1. C14 VBe2 (P6_3/mmc): r2SCAN, for the best-conducting or the mean polarisation energy of the lowest plasmon for the best-conducting or the mean polarisation 20.54 eV
2. tetragonal Mg2AuSn2 (P-4m2), wavelength: 633, thickness: 10: PBEsol, for the best-conducting or the mean polarisation energy of the lowest plasmon for the best-conducting or the mean polarisation 12.01 eV
3. TiWP2 (Imm2): r2SCAN, for the best-conducting or the mean polarisation energy of the lowest plasmon for the best-conducting or the mean polarisation 21.74 eV
4. cubic SrCd (Pm-3m): r2SCAN, for the best-conducting or the mean polarisation energy of the lowest plasmon for the best-conducting or the mean polarisation 8.49 eV
5. tetragonal NaCu2S2 (P4_2/m): r2SCAN+rVV10, for the best-conducting or the mean polarisation energy of the lowest plasmon for the best-conducting or the mean polarisation 2.26 eV
6. hexagonal SrCu (P6_3/mmc), wavelength: 555, thickness: 10: PBEsol, for the best-conducting or the mean polarisation energy of the lowest plasmon for the best-conducting or the mean polarisation 5.48 eV
7. ZrTi2Hg (P42/mmc), wavelength: 633, thickness: 10: PBEsol, for the best-conducting or the mean polarisation (remark: above a zero of ε1 at 0.33 eV that is too damped to count) energy of the lowest plasmon for the best-conducting or the mean polarisation 14.67 eV
8. CaRhIn4 (Pmma): r2SCAN, for the best-conducting or the mean polarisation energy of the lowest plasmon for the best-conducting or the mean polarisation 12.33 eV
9. monoclinic Ba5Ac2Nb16O40 (Pm), wavelength: 555, thickness: 200: r2SCAN, for the best-conducting or the mean polarisation energy of the lowest plasmon for the best-conducting or the mean polarisation 1.35 eV